DFT results

| Compound | Symmetry | Theory | Direct absorption onset at α = 1 μm⁻¹ [eV] | Calculated offset of the absorption onset above the band gap [eV] | Direct absorption onset at α = 10 μm⁻¹ [eV] | α_direct at λ = 589 nm [per μm] | Theoretical maximum power conversion efficiency of a 0.5 μm thick solar cell from direct absorption [%] |
|---|---|---|---|---|---|---|---|
| KFeAsF6 | C2, no. 5 | r²SCAN+U shifted to the HSE06 gap | 5.52 | 1.40 | 5.98 | 0.00 | 0.0 |
| Ba5Mn3O12F | P63/m, no. 176 | r²SCAN+U shifted to the HSE06 gap | 3.64 | 0.00 | 3.88 | 0.00 | 0.7 |
| natisite-type Na2TiGeO5 | - | r²SCAN shifted to the HSE06 gap | 5.72 | 0.39 | 6.17 | 0.00 | 0.0 |
| Tl2Mg(SeO4)2·6H2O | P21/c | r²SCAN shifted to the HSE06 gap | 5.66 | 0.19 | 5.84 | 0.00 | 0.0 |
| C5H9N3 | P212121, no. 19 | r²SCAN+rVV10 shifted to the HSE06 gap | 5.23 | 0.12 | 5.27 | 0.00 | 0.0 |
| Ba4PbS5 | I4 | r²SCAN+rVV10 shifted to the HSE06 gap | 3.47 | 0.44 | 3.56 | 0.00 | 1.4 |
| MnCrF5 | C2/c | r²SCAN+U shifted to the HSE06 gap | 4.00 | 0.26 | 4.86 | 0.00 | 0.1 |
| K3TlF4 | Amm2 | r²SCAN shifted to the HSE06 gap | 5.21 | 0.53 | 5.36 | 0.00 | 0.0 |
| CsMoO2F3 | Imma, no. 74 | r²SCAN shifted to the HSE06 gap | 5.50 | 0.35 | 5.55 | 0.00 | 0.0 |
| HgCd2F6 | P42/mnm, no. 136 | r²SCAN shifted to the HSE06 gap | 4.63 | 0.86 | 5.75 | 0.00 | 0.0 |
| IrBrF2 | C2/m, no. 12 | r²SCAN+rVV10 shifted to the HSE06 gap | 2.99 | 0.28 | 3.66 | 0.00 | 4.8 |
| Rb3Ca2H4F3 | Immm, no. 71 | r²SCAN shifted to the HSE06 gap | 5.00 | 0.06 | 5.15 | 0.00 | 0.0 |
| C26H32N8O6S2 | P-1, no. 2 | r²SCAN+rVV10 shifted to the HSE06 gap | 3.63 | 0.01 | 4.31 | 0.00 | 0.6 |
| BaLaCdTaO6 | Cm, no. 8 | r²SCAN shifted to the HSE06 gap | 5.37 | 0.09 | 5.87 | 0.00 | 0.0 |
| karrooite (MgTi2O5) | Cmcm | r²SCAN shifted to the HSE06 gap | 4.62 | 0.14 | 4.96 | 0.00 | 0.0 |
| C22H29BO4 | P1, no. 1 | r²SCAN+rVV10 shifted to the HSE06 gap | 4.05 | 0.01 | 4.07 | 0.00 | 0.0 |
| YBi15Ti12O48 | P1, no. 1 | r²SCAN shifted to the HSE06 gap | 4.20 | 0.46 | 4.62 | 0.00 | 0.0 |
| Rb2PbI2F2 | I4/mmm, no. 139 | r²SCAN+rVV10 shifted to the HSE06 gap | 3.91 | 0.03 | 4.71 | 0.00 | 0.1 |
| C6H7BrO3 | P212121 | r²SCAN+rVV10 shifted to the HSE06 gap | 5.53 | 0.17 | 5.62 | 0.00 | 0.0 |
| Bi(TeO3)F | Pca21, no. 29 | r²SCAN shifted to the HSE06 gap+SOC | 4.10 | 0.03 | 4.39 | 0.00 | 0.0 |
| C6H19N4O7P | P21, no. 4 | r²SCAN+rVV10 shifted to the HSE06 gap | 6.86 | 0.05 | 7.36 | 0.00 | 0.0 |
| Tl3VF6 | R-3m, no. 166 | r²SCAN+U shifted to the HSE06 gap | 5.42 | 1.84 | 6.68 | 0.00 | 0.1 |
| C2H3ClCu2N4S | C2/c, no. 15 | r²SCAN+rVV10 shifted to the HSE06 gap | 3.89 | 0.07 | 3.94 | 0.00 | 0.1 |
| GdHfF7 | P21, no. 4 | r²SCAN shifted to the HSE06 gap | 9.24 | 0.06 | 10.64 | 0.00 | 0.0 |